Computed values

Q: What does GGA-PBE give for Co2 Fe1 Ni4 (R-3m)?
A: The density of states within about 0.2 eV of the Fermi level is 1.118 states/eV per atom, the spin polarisation near the Fermi level is -70.02 % and the largest spin moment on one atom is 2.531 μB.

Q: What does GGA-PBEsol give for a sheet of HfPtS2Te2 (remark: doubtful)?
A: The density of states within about 0.2 eV of the Fermi level is 0.273 states/eV per atom.

Q: What does PW91 give for Hf1 Ni6 Zr1 (P-6m2)?
A: The density of states within about 0.2 eV of the Fermi level is 0.258 states/eV per atom.

Task: estimate the GGA-PBE result for Fe3Co5 (Pmm2) (-0.75% uniaxial strain along [001]).
Answer: density of states within about 0.2 eV of the Fermi level 0.875 states/eV per atom, spin polarisation near the Fermi level -64.76 %, largest spin moment on one atom 2.743 μB, energy relative to the unstrained cell 0.584 meV/atom and uniaxial stress, positive in tension -1.944 GPa

Task: estimate the WC result for Ge3 Sn1 (P-4m2) ((100)-plane biaxial strain: +1%).
Answer: density of states within about 0.2 eV of the Fermi level 0.075 states/eV per atom

Q: What does r²SCAN+rVV10 give for Ag1 Cl1 Ni1 P1 (R3m) (remark: doubtful: the average over energy may be far from the value at the Fermi level itself, and can even change the other way)?
A: The density of states within about 0.2 eV of the Fermi level is 0.618 states/eV per atom.

Q: What does GGA-PBEsol give for Cd1 Pb1 S2 (P4/mmm) (under an applied pressure of 6 GPa)?
A: The density of states within about 0.2 eV of the Fermi level is 0.140 states/eV per atom.

Task: estimate the GGA-PBE result for a 2D sheet of cobalt bromide (fixed CoCl2 cell).
Answer: density of states within about 0.2 eV of the Fermi level 1.641 states/eV per atom, spin polarisation near the Fermi level -93.79 % and largest spin moment on one atom 2.437 μB

Q: What does GGA-PBEsol give for Th3Al2 (P4/mbm) (-1.5% biaxial strain in the (001) plane)?
A: The density of states within about 0.2 eV of the Fermi level is 1.166 states/eV per atom, the energy relative to the unstrained cell is 4.753 meV/atom and the mean in-plane stress, positive in tension is -1.757 GPa.

Task: estimate the GGA-PBEsol result for Ni5 Pd3 (I4/mmm) ((001)-plane biaxial strain: -0.5%).
Answer: density of states within about 0.2 eV of the Fermi level 1.683 states/eV per atom, spin polarisation near the Fermi level -78.81 % and largest spin moment on one atom 0.814 μB

Task: estimate the LDA result for rock-salt titanium mononitride (Fm-3m) (+1.6% [111] uniaxial strain, lateral dimensions fixed).
Answer: density of states within about 0.2 eV of the Fermi level 0.402 states/eV per atom, mean Fermi velocity 7.295 10⁵ m/s, energy relative to the unstrained cell 3.991 meV/atom and uniaxial stress, positive in tension 8.540 GPa

Task: estimate the LDA result for 2H-vanadium diselenide.
Answer: density of states within about 0.2 eV of the Fermi level 0.732 states/eV per atom, spin polarisation near the Fermi level -19.10 % and largest spin moment on one atom 0.556 μB